crystal; symmetry; case; theory; remark; result; experimental value
(0001)-oriented crystalline SiO₂ (α-quartz) with 9.7 geminal surface hydroxyls per nm²; -; intact adsorbed AlMe2Cl, surface coverage 0.70 nm⁻²; r2SCAN on r2SCAN+rVV10 geometries; -; change in vacuum level on adsorption (after minus before) 0.38 eV; -
Ge; -; substitutional gold impurity (Au(Ge)), total magnetization (μB): 1 for q = 0, 0 for q = -1; DD-r2SCAN; the spin is unsure; "(0/-) defect level above the top of the valence band 0.24 eV; (0/-) defect level below the bottom of the conduction band 0.46 eV"; Ge (Fd-3m): defect level above the valence band = 0.15 eV (for Au, acceptor), defect level below the conduction band = 0.04 eV (for Au, acceptor, substitutional)
SiH₃CH₃* dissociation to CH₃* + SiH₃* over the Ru/Si-terminated CsCl-type RuSi(110) slab; -; -; RPBE//rev-vdW-DF2; not checked against measurements; reaction energy with each species adsorbed separately 0.78 eV; -
TiN(111), with a full layer of O in the places of the next N, after adsorbing 9.7 Cl per nm²; -; reaction Cl(g) → Cl(surface), surface unit cell of 0.93 nm²; rev-vdW-DF2//r2SCAN+rVV10; "not checked against measurements; a rebuilt layer, which a real surface needn't reach"; avg. reaction energy, zero to current coverage -2.73 eV; -
clean Si(001)-(2×1) under +1.5% biaxial strain; -; reaction C (adatom) + Si (top layer) → C (top layer) + Si (adatom) (an adatom's exchange into the top layer), surface cell area 2.44 nm²; HSE06-D3(BJ)//r2SCAN+rVV10; "not checked against measurements; a bare dimer is flat rather than buckled in some state; on this stretched face a flat dimer may be lower"; reaction energy (ΔE_rxn) -0.54 eV; -
amorphous organosilicate dielectric (SiCOH) averaging 0.33 methyl groups per silicon atom (simulated as Si₃₀C₁₀O₅₅H₃₀); -; reaction Si-CH3 + H2 → Si-H + CH4 of one molecule with one Si-CH3 bond, single typical site: bond length 1.83 Å, Si under attack with 3 O and 1 C neighbors, departing C with 3 H and 1 Si neighbors and angles to the bond of 109°, 111° and 113°; transition-state theory on r2SCAN+rVV10; "not checked against measurements; the glass is a bond-switching model; other bonds change too; no tunnelling or back reaction"; "log10 prefactor (s⁻¹, incl. ZPE term, 25 °C) 10.6; base-10 logarithm of the unimolecular rate constant in s⁻¹ for reaction of the pre-reactive complex at 400 °C -11.8; log10 of the reaction rate per bond in s⁻¹ at 400 °C, in equilibrium with the gas at 1 bar -16.0; log10 prefactor (s⁻¹, incl. ZPE term, 400 °C) 10.6; base-10 logarithm of the unimolecular rate constant in s⁻¹ for reaction of the pre-reactive complex at 900 °C -2.4; log10 of the reaction rate per bond in s⁻¹ at 900 °C, in equilibrium with the gas at 1 bar -6.4"; -
α-Al₂O₃; R-3c, rhombohedral; substitutional phosphorus on the oxygen site (P(O)); r2SCAN; -; "r_min(P–O), charge state q = +3 1.67 Å; displacement of P from the lattice site in charge state +3 1.32 Å; r_min(P–O), charge state q = +1 1.85 Å; displacement of P from the lattice site in charge state +1 0.38 Å; r_min(P–Al), charge state q = 0 2.09 Å; displacement of P from the lattice site in charge state 0 0.18 Å"; -
rutile TiO2 with 2 Al for Ti and 1 O vacancy in 8 formula units; -; lowest arrangement found, (110) film strained 50% of the way to the lattice of IrO2, space group Cm, the ideal rutile cell's axes a ≤ b; PBEsol on r2SCAN+rVV10 geometries; not checked against measurements; "average aluminum Born charge along a 3.49 e; mean Born effective charge Z*_bb of Al 3.49 e; avg. Al Born effective charge (BEC, cc component) 3.51 e; average titanium Born charge along a 5.27 e; mean Born effective charge Z*_bb of Ti 5.27 e; avg. Ti Born effective charge (BEC, cc component) 6.21 e"; -
amorphous ternary oxide containing indium and gallium in a mole ratio of 3 to 1; -; "O atom (bonded to 1 In and 2 Ga; 2.77 Å from the defect) at an O vacancy holding two H (charge 0; as two H on metals; the missing O was bonded to 2 In and 2 Ga; nearest metals Ga at 2.1 Å, In at 2.1 Å, Ga at 2.2 Å, In at 2.5 Å and Ga at 3.3 Å)"; r2SCAN; "such values missed their lab check; a learned potential made the glass"; "NQCC C_Q for ¹⁷O 5.19 MHz; η (EFG) 0.37"; -
PH₃ adsorbed on Si-terminated IrSi(011) (axes b < a < c); -; -; RPBE//rev-vdW-DF2; the same calculation in rev-vdW-DF2 missed its lab check; E_ad (negative = bound) -0.66 eV; -
Zn at the Σ11 (113)[1-10] STGB of Ir (fcc); -; Ir-site substitution, solute areal density 1.17 nm⁻²; r2SCAN; -; "d_min(Zn-Ir) 2.55 Å; net atomic charge of the Zn solute from Bader analysis 0.67 e; dilation normal to the GB plane relative to the clean GB -0.01 Å"; -
gas-phase dissociative electron attachment e⁻ + Sn(CH2Ph)Cl3 → SnCl3 + CH2Ph⁻; -; -; B2GP-PLYP-D3(BJ)//ωB97X-D3(BJ); not checked against measurements; thermochemical threshold at 0 K 1.62 eV; -
free-standing 2H-MoTe₂ monolayer with an adsorbed F atom; -; -; HSE06; such sites, shapes and spins missed their lab check; "total spin magnetization for charge state +1 0.0 Bohr magnetons; separation between the F atom and its closest neighbour, Te, for q = +1 1.93 Å; height of the F atom above the outermost atomic plane (q = +1) 1.52 Å; Bader charge of F for the defect in charge state +1 -0.69 e; total spin magnetization for charge state 0 1 Bohr magnetons; separation between the F atom and its closest neighbour, Te, for q = 0 2.05 Å"; -
reaction RuF₆(g) + e⁻ → RuF₅⁺(g) + F(g) + 2e⁻; -; -; ωB97M-V//ωB97X-D3(BJ); not checked against measurements; thermochemical threshold at 0 K 13.89 eV; -
Si0.5Ge0.5(100)-(2×1), with one H on each dimer atom; -; "surface Si atom (bonded to 2 Ge, and to 2 F of the adsorbate; level with the adsorbate-free surface's top heavy atom) beside reacted F2 (split into 2 × F (on Si)), coverage 0.82 per nm²"; r2SCAN on r2SCAN+rVV10 geometries; "one random arrangement of the alloy; other products may be lower"; "ground-state Bader charge of Si 1.81 e; Bader charge of Si with the core hole (hole charge included) 1.37 e"; -
the aqueous cleavage of the Si-N bond of Si(OH)3-NHBH2 (a cluster model of SiBN) by HF; -; 3 further explicit waters, etchant at 1 mol/L, associative path; DLPNO-CCSD(T)/CBS//B3LYP-D4 plus ωB97M-V/SMD solvation; "this method missed its lab check; the change with temperature is unreliable; ωB97M-V's Si-N barriers are far below those from measured etch rates"; lg(k/s⁻¹) per bond from Eyring theory at 80 °C and c(etchant) = 1 mol/L -0.2; -
single Zn interstitial in silicon-rich amorphous SiN:H with 13% H content; -; averaged over the lowest-energy site in each cell; r2SCAN+rVV10 on r2SCAN geometries; "not checked against measurements; the glass is a bond-switching model"; (2+/0) defect level above the top of the valence band 0.37 eV; -
Si(001)/Si₄O₅N₂ interface; -; Si dangling bond (backed by three Si, a model of the Pb1 centre) near the interface, 1.0 Å into the Si from interface 2, total charge +1, reaction: Si-H → bare Si + H in a nearby bond; HISS + transition-state theory with a kT/h prefactor; "one path at one site in one model; the products have a lower arrangement; the same calculation in HSE06 missed its lab check"; "common logarithm of the zero-point-corrected back-reaction rate in s⁻¹ at 125 °C 9.5; common logarithm of the zero-point-corrected back-reaction rate in s⁻¹ at 400 °C 11.1"; -
gaseous triethylarsine (AsEt3); -; As atom (bonded to 3 C), gas phase, single molecule; PBEsol ΔSCF on r2SCAN+rVV10 geometries; "its lab check passed, but lacked some of these elements; its calibration, in a metal, may not carry over"; As 3d5/2 photoelectron peak position on a vacuum-referenced binding-energy scale calibrated with one experimental line 47.24 eV; -
reaction RuH₂(CO)₂(g) + e⁻ → RuH(CO)₂⁺(g) + H(g) + 2e⁻; -; -; PBE0-D3(BJ)//ωB97X-D3(BJ); not checked against measurements; thermochemical threshold at 0 K 10.25 eV; -
InGaZnO₄ (amorphous); -; "O atom (bonded to 2 Ga and 1 Zn; 2.74 Å from the defect) at interstitial H (charge -1; as a hydroxyl; nearest metals Ga at 2.2 Å, Ga at 2.5 Å, Ga at 2.7 Å, Zn at 2.8 Å and In at 3.0 Å)"; LAK on r2SCAN geometries; "such values missed their lab check; a learned potential made the glass; metals trap two of the electrons, and in HSE06 such forms are almost never as stable as charge +1; includes a lasting rearrangement of the glass"; NQCC C_Q for ¹⁷O 4.78 MHz; -
orthorhombic Zr₃Rh₅; Cmcm, orthorhombic; structure optimized with r2SCAN, axes chosen so that a > c > b; r2SCAN + SOC; -; "(ρ₀λ)_a, constant mean free path 22.4 ×10⁻¹⁶ Ω m²; ρλ along the b axis at constant λ 27.3 ×10⁻¹⁶ Ω m²; product of bulk resistivity and electron mean free path for current along c, with constant mean free path 29.1 ×10⁻¹⁶ Ω m²; resistivity-mean free path product ρλ in the constant-λ approximation (from the orientationally averaged conductivity) 25.9 ×10⁻¹⁶ Ω m²"; -
Al(CH₃)₂Br adsorbate on Mo(321); -; -; rev-vdW-DF2; some starts fell apart, so it may be short-lived; "nearest surface Mo distance from adsorbate Al 2.69 Å; nearest surface Mo distance from adsorbate Br 2.70 Å; nearest surface Mo distance from adsorbate C 2.67 Å; adsorbate Al–Br bond length 2.72 Å; longest Al–C bond in the adsorbed species 2.03 Å"; -
hydroxylated (0001) surface of wurtzite-type ZnO, bearing 5.6 bridging OH groups per square nanometre; -; reaction O-H* + SiH(NMe2)3 → O-SiH(NMe2)2* + HNMe2 (first ligand exchange), surface cell area 1.08 nm²; r2SCAN+rVV10; "not checked against measurements; the polar slab has an unscreened field"; "pre-reaction adsorption energy, negative when bound -1.36 eV; energy of the separated products relative to the separated reactants -0.02 eV; best-site reaction energy including product desorption, from separated reactants to separated products (best of the sites found) -1.41 eV; pre-desorption reaction energy, from separated reactants to adsorbed products -0.71 eV; desorption energy E_des (gaseous product) 0.69 eV"; -